Q: What does r2SCAN ΔSCF on HSE06 geometries give for a Hf atom (bonded to 6 O at 2.00 to 2.18 Å; 2.5 Å from the defect's centre; 1.6 Å into the monoclinic HfO2 from the interface) at an O vacancy (charge 0; 0.2 Å into the monoclinic HfO2 from the interface) in a stack of layer of (001)-oriented m-HfO$_2$ with an amorphous SiO$_2$ underlayer (remark: atoms' shifts narrowly missed their lab check; one small model of the interface; the frozen core made Hf's shifts 21% too large in test molecules)?
A: The E$_B$(Hf 4f) − mean E$_B$(Hf 4f, interior of defect-free monoclinic HfO$_2$) is -0.06 eV.

Q: What does optB88-vdW//rev-vdW-DF2 give for the reaction Si3H8* + Br* → SiH3SiH2SiH2* + HBr* on Si-terminated C54-TiSi2(111) precovered with 8.8 Br per nm² (cell cross-section 1.36 nm^2) (remark: not checked against measurements; the surface itself rearranges; the layer rearranges into a lower form than its reference; it may split as it lands; an adsorbed state may be short-lived; the layer rearranges into a higher form than its reference, and a lower one may exist; the layer has a lower arrangement that the search missed; the search may have missed a lower arrangement of the layer; may include a further rebuilding of the surface; the layer is metastable)?
A: The reaction energy for separately adsorbed reactants and products is 1.03 eV.

Task: estimate the DFT (r2SCAN) result for a Ga atom (bonded to 4 O at 1.82 to 1.85 Å) in amorphous InGaZnO4 (defect-free, quenched sample 6) (remark: such values missed their lab check; a learned potential made the glass).
Answer: ⁷¹Ga QCC (C_Q) 9.0 MHz and electric-field-gradient (EFG) asymmetry η 0.49

Task: estimate the rev-vdW-DF2 result for c-[C(C(CH$_2$)$_2$)CCHC(CH$_3$)CHCH]* + O* → c-[C(C(CH)(CH$_2$))CCHC(CH$_3$)CHCH]* + OH* on Ru(10-15).
Answer: length of the breaking C-H bond in the transition state 1.39 Å, d$_{TS}$(H-O), forming bond 1.25 Å, ν$_{imag}$ of the transition state (magnitude, slab frozen) 1543 cm-1, total net Bader charge of the adsorbed species in the TS geometry -1.78 e and ΔZPE‡ (forward) -0.16 eV

Task: estimate the r2SCAN+rVV10 result for atomic F adsorbed on a free monolayer of MoS2, with one top S in 16 missing (coverage 0.72 per nm²) (remark: not checked against measurements).
Answer: energy of adsorption, negative when adsorption is favorable -4.50 eV and adsorption energy using one-half the total energy of free F$_2$ as the zero -3.64 eV

Task: estimate the r2SCAN+rVV10 result for the band of the antisymmetric deformation of CH3 bonded to Si (2 modes per cell) at the reacting site after the step SiH3CH3(g) → SiH2CH3* + H* (at neighbouring atoms of two dimers in one row (bare Si and bare Ge)) on bare Si(001)-2×1 (supercell cross-section 2.4 nm²) (remark: not checked against measurements; this method's intensities are noisy on Si and Ge, and weak ones by twofold or more; the product may have lower forms).
Answer: infrared intensity I$_⊥$ (per cell, field perpendicular to the surface plane) 0.1 km/mol

Task: estimate the PBE0-D3(BJ) result for the gas-phase reaction Zn(NiPr2)2 → Zn(NiPr2) + NiPr2.
Answer: Zn-N bond distance to the departing ligand in the reactant complex 1.804 Å, summed Wiberg-Mayer bond order to the departing ligand 0.53, relaxed force constant of the dissociating bond 340 N/m, QTAIM charge of the leaving ligand in the reactant -0.53 e and D$_e$ (frozen fragment geometries) 314 kJ mol⁻¹

Task: estimate the DFT (r2SCAN) result for a Zn atom (bonded to 4 O; 2.57 Å from the defect) at an O vacancy holding one H (charge +1; as H on metal; the missing O was bonded to 1 In and 3 Zn; nearest metals Zn at 1.7 Å, In at 2.1 Å, Zn at 2.2 Å, Zn at 2.5 Å and Zn at 3.1 Å) in a-In-Zn-O (cation ratio In:Zn = 1:3) (remark: not checked against measurements; a learned potential made the glass; without the cell's charged background, about 0.2 eV higher per unit of positive charge; with the core hole its sign may differ).
Answer: Zn 1s binding energy shift in the initial-state approximation, relative to the Zn mean in the pristine film 0.04 eV and ΔE$_B$(Zn 1s, initial state) with respect to the same site in the defect-free cell 0.27 eV